First-principles data

With HSE06, we obtain for an In_{Al} center in non-crystalline Al2HfO5 (remark: this method failed its lab check; a learned potential made the glass) a standard deviation over sites of the transition level above valence band (0/-1) of 0.48 eV, a standard deviation over sites of the transition level above valence band (-1/-2) of 0.41 eV and a standard deviation over sites of the transition level above valence band (0/-2) of 0.39 eV.
With HSE06, we obtain for holes trapped by the film itself in non-crystalline Ta2O5 (remark: this method failed its lab check; a learned potential made the glass) a standard deviation over sites of the transition level above valence band (+2/+1) of 0.28 eV, a standard deviation over sites of the transition level above valence band (+1/0) of 0.08 eV and a standard deviation over sites of the transition level above valence band (+2/0) of 0.17 eV.
With HSE06, we obtain for a Li_{i} center in non-crystalline GeO2 (remark: this method failed its lab check; a learned potential made the glass) a standard deviation over sites of the transition level above valence band (+1/0) of 0.29 eV.
Calculations on an Ir_{Si} center in non-crystalline SiN1.333 with HSE06 (remark: this method failed its lab check in oxides; a learned potential made the glass) yield a standard deviation over sites of the transition level above valence band (+1/0) of 0.24 eV, a standard deviation over sites of the transition level above valence band (0/-1) of 0.17 eV, a standard deviation over sites of the transition level above valence band (-1/-2) of 0.58 eV, a standard deviation over sites of the transition level above valence band (-2/-3) of 0.66 eV and a standard deviation over sites of the transition level above valence band (-1/-3) of 0.36 eV.
With HSE06, we obtain for a Pt_{i} center in non-crystalline InGaZnO4 (remark: this method failed its lab check; a learned potential made the glass; only 2 of 6 sites gave a value) a standard deviation over sites of the transition level above valence band (0/-1) of 0.11 eV.
Calculations on a Va_{O} center in non-crystalline HfO2 with HSE06 (remark: this method failed its lab check; a learned potential made the glass) yield a standard deviation over sites of the transition level above valence band (+2/-1) of 0.22 eV.
With HSE06, we obtain for a Ca_{i} center in non-crystalline TiO2 (remark: this method failed its lab check; a learned potential made the glass; the carrier often lies away from the defect) a standard deviation over sites of the transition level above valence band (+2/+1) of 0.14 eV and a standard deviation over sites of the transition level above valence band (+1/0) of 0.12 eV.